Compound & Symmetry & Theory & Result \\
\hline
DyFe6Ga6 & Immm & r²SCAN & net moment without 4f moments 13.09 μB per formula unit; magnetisation without 4f moments 0.83 T; spin polarisation at Fermi level percent without 4f moments 47 \\
Cs3Ho3US8 (cesium holmium uranium sulfide) & R-3m & r²SCAN+rVV10 & net moment without 4f moments 0.00 μB per formula unit \\
Nd$_3$IrO$_7$ & P2$_1$/c, #14 & r²SCAN & net moment without 4f moments 0.00 μB per formula unit \\
K3Dy3US8 (potassium dysprosium uranium sulfide) & R-3m & r²SCAN+rVV10 & net moment without 4f moments 0.00 μB per formula unit \\
BaEr$_2$CoO$_5$ & Pnma, #62 & r²SCAN+U & net moment without 4f moments 0.00 μB per formula unit \\
PrFe$_4$B$_4$ & P4$_2$/n, #86 & r²SCAN & net moment without 4f moments 0.00 μB per formula unit \\
intermetallic HoCo3Cu2 & P6/mmm & r²SCAN & net moment without 4f moments 0.00 μB per formula unit \\
TbCrO$_4$ & I4$_1$22, #98 & r²SCAN+U & net moment without 4f moments 1 μB per formula unit; magnetisation without 4f moments 0.15 T \\
TmMn6Ga2Sn4 & P6/mmm & r²SCAN & net moment without 4f moments 0.00 μB per formula unit \\
PrBr$_2$ & R3m, #160 & r²SCAN+rVV10 & net moment without 4f moments 1 μB per formula unit; magnetisation without 4f moments 0.12 T \\
Tb$_7$NiI$_{12}$ & R$\bar{3}$, #148 & r²SCAN+rVV10 & net moment without 4f moments 0.00 μB per formula unit \\
TbCuB5O10 & Ibam & r²SCAN+U & net moment without 4f moments 1 μB per formula unit; magnetisation without 4f moments 0.069 T \\
Rb$_4$Sm$_3$PuS$_8$ & R$\bar{3}$m, #166 & r²SCAN+rVV10 & net moment without 4f moments 5 μB per formula unit; magnetisation without 4f moments 0.13 T \\
TlBa2PrCu2O7 & P4/mmm & r²SCAN+U & net moment without 4f moments 0.00 μB per formula unit \\
Pr2Ni7 & R-3m & r²SCAN & net moment without 4f moments 1.63 μB per formula unit; magnetisation without 4f moments 0.14 T; spin polarisation at Fermi level percent without 4f moments -44 \\
Tb2CuB8O16 & P21/c & r²SCAN & net moment without 4f moments 1 μB per formula unit; magnetisation without 4f moments 0.044 T \\
Pm$_2$NpN$_4$ & Pbam, #55 & r²SCAN & net moment without 4f moments 0.00 μB per formula unit \\
DyNi10Si2 & P4/nmm & r²SCAN & net moment without 4f moments 0.00 μB per formula unit \\
Dy$_5$V$_2$O$_{12}$ & P$\bar{1}$, #2 & r²SCAN+U & net moment without 4f moments 0.00 μB per formula unit \\
BaEr2CuO5 & Pnma & r²SCAN+U & net moment without 4f moments 0.00 μB per formula unit \\
ErFeB$_4$ & Pbam, #55 & r²SCAN & net moment without 4f moments 0.00 μB per formula unit \\
SmCrGe3 & P63/mmc & r²SCAN & net moment without 4f moments 0.00 μB per formula unit \\
Sm2PuN4 (samarium plutonium nitride) & Pbam & r²SCAN & net moment without 4f moments 0.00 μB per formula unit \\
Dy$_6$Co$_2$Ga & Immm, #71 & r²SCAN & net moment without 4f moments 0.00 μB per formula unit \\
Tb$_6$FeSb$_2$ & P$\bar{6}$2m, #189 & r²SCAN+rVV10 & net moment without 4f moments 0.50 μB per formula unit; magnetisation without 4f moments 0.024 T; spin polarisation at Fermi level percent without 4f moments -27 \\
Pr2Co12P7 & P-6 & r²SCAN & net moment without 4f moments 9.42 μB per formula unit; magnetisation without 4f moments 0.42 T; spin polarisation at Fermi level percent without 4f moments 75 \\
ErFe6Ga6 & Immm & r²SCAN & net moment without 4f moments 13.05 μB per formula unit; magnetisation without 4f moments 0.83 T; spin polarisation at Fermi level percent without 4f moments 50 \\
6H-perovskite Ba3DyO9Ru2 & - & r²SCAN & net moment without 4f moments 0.00 μB per formula unit \\
NdCoB$_5$O$_{10}$ & P2$_1$/c, #14 & r²SCAN+U & net moment without 4f moments 3 μB per formula unit; magnetisation without 4f moments 0.22 T \\
Er$_2$CoGe$_2$ & C2/m, #12 & r²SCAN & net moment without 4f moments 0.00 μB per formula unit \\
Nd$_2$MgFeO$_6$ & P2$_1$/c, #14 & r²SCAN+U & net moment without 4f moments 0.00 μB per formula unit \\
PrNi$_4$Cd & F$\bar{4}$3m, #216 & r²SCAN & net moment without 4f moments 0.75 μB per formula unit; magnetisation without 4f moments 0.098 T; spin polarisation at Fermi level percent without 4f moments -47 \\